{"compound": "ScNi3Zn9", "space_group": "C2/m", "method": "r2SCAN meta-GGA", "imaginary dielectric function ε_2 (interband only) at 0.5 eV": 156, "imaginary dielectric function ε_2 (interband only) at 0.75 eV": 66, "imaginary dielectric function ε_2 (interband only) at 1 eV": 35, "imaginary dielectric function ε_2 (interband only) at 1.25 eV": 22, "imaginary dielectric function ε_2 (interband only) at 1.5 eV": 19, "imaginary dielectric function ε_2 (interband only) at 2 eV": 18}
{"compound": "Ag2GaMgZn", "space_group": "P3m1, no. 156", "method": "r2SCAN meta-GGA", "imaginary dielectric function ε_2 (interband only) at 3 eV": 12, "imaginary dielectric function ε_2 (interband only) at 5 eV": 3.3}
{"compound": "BCo3Sc", "space_group": "Pm-3m, no. 221", "method": "r2SCAN meta-GGA", "imaginary dielectric function ε_2 (interband only) at 0.5 eV": 25, "imaginary dielectric function ε_2 (interband only) at 0.75 eV": 30, "imaginary dielectric function ε_2 (interband only) at 1 eV": 27, "imaginary dielectric function ε_2 (interband only) at 1.25 eV": 27, "imaginary dielectric function ε_2 (interband only) at 1.5 eV": 35, "imaginary dielectric function ε_2 (interband only) at 2 eV": 22}
{"compound": "CCrGaSc2", "space_group": "P4/mmm, no. 123", "method": "r2SCAN meta-GGA", "imaginary dielectric function ε_2 (interband only) at 0.5 eV": 14, "imaginary dielectric function ε_2 (interband only) at 0.75 eV": 15, "imaginary dielectric function ε_2 (interband only) at 1 eV": 21, "imaginary dielectric function ε_2 (interband only) at 1.25 eV": 14, "imaginary dielectric function ε_2 (interband only) at 1.5 eV": 12, "imaginary dielectric function ε_2 (interband only) at 2 eV": 16}
{"compound": "CaCu6Ge2", "space_group": "P4/mmm, no. 123", "method": "r2SCAN meta-GGA", "imaginary dielectric function ε_2 (interband only) at 3 eV": 7.8, "imaginary dielectric function ε_2 (interband only) at 5 eV": 6.4}
{"compound": "CrV", "space_group": "Pm-3m, no. 221", "method": "r2SCAN meta-GGA", "imaginary dielectric function ε_2 (interband only) at 0.5 eV": 19, "imaginary dielectric function ε_2 (interband only) at 0.75 eV": 6.0, "imaginary dielectric function ε_2 (interband only) at 1 eV": 9.7, "imaginary dielectric function ε_2 (interband only) at 1.25 eV": 7.2, "imaginary dielectric function ε_2 (interband only) at 1.5 eV": 9.4, "imaginary dielectric function ε_2 (interband only) at 2 eV": 23}
{"compound": "InLaMg2", "space_group": "P4/mmm, no. 123", "method": "r2SCAN meta-GGA", "imaginary dielectric function ε_2 (interband only) at 3 eV": 6.7, "imaginary dielectric function ε_2 (interband only) at 5 eV": 7.4}
{"compound": "AgCuO2", "space_group": "C2/m, no. 12", "method": "r2SCAN meta-GGA", "imaginary dielectric function ε_2 (interband only) at 3 eV": 7.1, "imaginary dielectric function ε_2 (interband only) at 5 eV": 4.4}
{"compound": "GeHf2Ni9", "space_group": "P4/mmm, no. 123", "method": "r2SCAN meta-GGA", "imaginary dielectric function ε_2 (interband only) at 0.5 eV": 16, "imaginary dielectric function ε_2 (interband only) at 0.75 eV": 30, "imaginary dielectric function ε_2 (interband only) at 1 eV": 44, "imaginary dielectric function ε_2 (interband only) at 1.25 eV": 41, "imaginary dielectric function ε_2 (interband only) at 1.5 eV": 52, "imaginary dielectric function ε_2 (interband only) at 2 eV": 32}
{"compound": "Ni8P2Pd", "space_group": "P-1, no. 2", "method": "r2SCAN meta-GGA", "imaginary dielectric function ε_2 (interband only) at 3 eV": 11, "imaginary dielectric function ε_2 (interband only) at 5 eV": 7.2}
{"compound": "La2O", "space_group": "P4/mmm, no. 123", "method": "r2SCAN meta-GGA", "imaginary dielectric function ε_2 (interband only) at 0.5 eV": 75, "imaginary dielectric function ε_2 (interband only) at 0.75 eV": 37, "imaginary dielectric function ε_2 (interband only) at 1 eV": 29, "imaginary dielectric function ε_2 (interband only) at 1.25 eV": 32, "imaginary dielectric function ε_2 (interband only) at 1.5 eV": 23, "imaginary dielectric function ε_2 (interband only) at 2 eV": 11}
{"compound": "BRh2RuY", "space_group": "P4/mmm, no. 123", "method": "r2SCAN meta-GGA", "imaginary dielectric function ε_2 (interband only) at 3 eV": 20, "imaginary dielectric function ε_2 (interband only) at 5 eV": 12}
{"compound": "Ru2NbIn", "space_group": "Fm-3m", "method": "r2SCAN meta-GGA", "imaginary dielectric function ε_2 (interband only) at 0.5 eV": 8.5, "imaginary dielectric function ε_2 (interband only) at 0.75 eV": 9.6, "imaginary dielectric function ε_2 (interband only) at 1 eV": 14, "imaginary dielectric function ε_2 (interband only) at 1.25 eV": 20, "imaginary dielectric function ε_2 (interband only) at 1.5 eV": 22, "imaginary dielectric function ε_2 (interband only) at 2 eV": 29}
{"compound": "AuPt2Sc", "space_group": "I-4m2, no. 119", "method": "r2SCAN meta-GGA", "imaginary dielectric function ε_2 (interband only) at 0.5 eV": 29, "imaginary dielectric function ε_2 (interband only) at 0.75 eV": 29, "imaginary dielectric function ε_2 (interband only) at 1 eV": 22, "imaginary dielectric function ε_2 (interband only) at 1.25 eV": 17, "imaginary dielectric function ε_2 (interband only) at 1.5 eV": 16, "imaginary dielectric function ε_2 (interband only) at 2 eV": 19}
{"compound": "AgMg5", "space_group": "R32, no. 155", "method": "r2SCAN meta-GGA", "imaginary dielectric function ε_2 (interband only) at 3 eV": 3.3, "imaginary dielectric function ε_2 (interband only) at 5 eV": 0.72}
{"compound": "AsLa2Pt", "space_group": "Cmcm, no. 63", "method": "r2SCAN+rVV10", "imaginary dielectric function ε_2 (interband only) at 0.5 eV": 12, "imaginary dielectric function ε_2 (interband only) at 0.75 eV": 8.3, "imaginary dielectric function ε_2 (interband only) at 1 eV": 6.8, "imaginary dielectric function ε_2 (interband only) at 1.25 eV": 6.2, "imaginary dielectric function ε_2 (interband only) at 1.5 eV": 8.8, "imaginary dielectric function ε_2 (interband only) at 2 eV": 15}
{"compound": "La2Ni3ZnP4", "space_group": "P-4m2", "method": "r2SCAN meta-GGA", "imaginary dielectric function ε_2 (interband only) at 0.5 eV": 57, "imaginary dielectric function ε_2 (interband only) at 0.75 eV": 38, "imaginary dielectric function ε_2 (interband only) at 1 eV": 23, "imaginary dielectric function ε_2 (interband only) at 1.25 eV": 16, "imaginary dielectric function ε_2 (interband only) at 1.5 eV": 14, "imaginary dielectric function ε_2 (interband only) at 2 eV": 17}
{"compound": "D022 Ni3V", "method": "r2SCAN meta-GGA", "imaginary dielectric function ε_2 (interband only) at 3 eV": 19, "imaginary dielectric function ε_2 (interband only) at 5 eV": 6.1}
{"compound": "AlFeGa", "space_group": "Pmmm, no. 47", "method": "r2SCAN meta-GGA", "imaginary dielectric function ε_2 (interband only) at 3 eV": 14, "imaginary dielectric function ε_2 (interband only) at 5 eV": 13}
{"compound": "AlAs4Ca2Ni3", "space_group": "P-4m2, no. 115", "method": "r2SCAN meta-GGA", "imaginary dielectric function ε_2 (interband only) at 0.5 eV": 43, "imaginary dielectric function ε_2 (interband only) at 0.75 eV": 19, "imaginary dielectric function ε_2 (interband only) at 1 eV": 17, "imaginary dielectric function ε_2 (interband only) at 1.25 eV": 8.9, "imaginary dielectric function ε_2 (interband only) at 1.5 eV": 8.0, "imaginary dielectric function ε_2 (interband only) at 2 eV": 10}
{"compound": "HfTiAsP", "space_group": "P-6m2", "method": "r2SCAN meta-GGA", "imaginary dielectric function ε_2 (interband only) at 0.5 eV": 51, "imaginary dielectric function ε_2 (interband only) at 0.75 eV": 43, "imaginary dielectric function ε_2 (interband only) at 1 eV": 36, "imaginary dielectric function ε_2 (interband only) at 1.25 eV": 29, "imaginary dielectric function ε_2 (interband only) at 1.5 eV": 21, "imaginary dielectric function ε_2 (interband only) at 2 eV": 20}
{"compound": "NiPtIn4", "space_group": "P4/mmm", "method": "r2SCAN meta-GGA", "imaginary dielectric function ε_2 (interband only) at 0.5 eV": 57, "imaginary dielectric function ε_2 (interband only) at 0.75 eV": 33, "imaginary dielectric function ε_2 (interband only) at 1 eV": 17, "imaginary dielectric function ε_2 (interband only) at 1.25 eV": 8.8, "imaginary dielectric function ε_2 (interband only) at 1.5 eV": 6.7, "imaginary dielectric function ε_2 (interband only) at 2 eV": 11}
{"compound": "ThNi2P2", "space_group": "Pnma", "method": "r2SCAN meta-GGA", "imaginary dielectric function ε_2 (interband only) at 3 eV": 12, "imaginary dielectric function ε_2 (interband only) at 5 eV": 8.6}
{"compound": "CoFeScZr", "space_group": "P4mm, no. 99", "method": "r2SCAN meta-GGA", "imaginary dielectric function ε_2 (interband only) at 3 eV": 19, "imaginary dielectric function ε_2 (interband only) at 5 eV": 12}
{"compound": "GaHfMo", "space_group": "Imma, no. 74", "method": "r2SCAN meta-GGA", "imaginary dielectric function ε_2 (interband only) at 3 eV": 15, "imaginary dielectric function ε_2 (interband only) at 5 eV": 8.3}
{"compound": "Al14MgZn", "space_group": "Amm2, no. 38", "method": "r2SCAN meta-GGA", "imaginary dielectric function ε_2 (interband only) at 0.5 eV": 212, "imaginary dielectric function ε_2 (interband only) at 0.75 eV": 111, "imaginary dielectric function ε_2 (interband only) at 1 eV": 116, "imaginary dielectric function ε_2 (interband only) at 1.25 eV": 65, "imaginary dielectric function ε_2 (interband only) at 1.5 eV": 39, "imaginary dielectric function ε_2 (interband only) at 2 eV": 16}
{"compound": "CaLaSeS", "space_group": "R3m", "method": "r2SCAN+rVV10", "imaginary dielectric function ε_2 (interband only) at 3 eV": 0.96, "imaginary dielectric function ε_2 (interband only) at 5 eV": 5.8}
{"compound": "TiFe4Al8", "space_group": "I4/mmm", "method": "r2SCAN meta-GGA", "imaginary dielectric function ε_2 (interband only) at 3 eV": 14, "imaginary dielectric function ε_2 (interband only) at 5 eV": 15}
{"compound": "AlGa14In", "space_group": "Amm2, no. 38", "method": "r2SCAN meta-GGA", "imaginary dielectric function ε_2 (interband only) at 3 eV": 4.4, "imaginary dielectric function ε_2 (interband only) at 5 eV": 0.89}
{"compound": "FeMnSiV", "space_group": "F-43m, no. 216", "method": "r2SCAN meta-GGA", "imaginary dielectric function ε_2 (interband only) at 3 eV": 40, "imaginary dielectric function ε_2 (interband only) at 5 eV": 9.9}
{"compound": "N5O3Sc8", "space_group": "R-3m, no. 166", "method": "r2SCAN meta-GGA", "imaginary dielectric function ε_2 (interband only) at 3 eV": 0.33, "imaginary dielectric function ε_2 (interband only) at 5 eV": 3.3}
{"compound": "AlPb3Zr5", "space_group": "P63/mcm, no. 193", "method": "r2SCAN meta-GGA", "imaginary dielectric function ε_2 (interband only) at 0.5 eV": 40, "imaginary dielectric function ε_2 (interband only) at 0.75 eV": 36, "imaginary dielectric function ε_2 (interband only) at 1 eV": 23, "imaginary dielectric function ε_2 (interband only) at 1.25 eV": 18, "imaginary dielectric function ε_2 (interband only) at 1.5 eV": 23, "imaginary dielectric function ε_2 (interband only) at 2 eV": 21}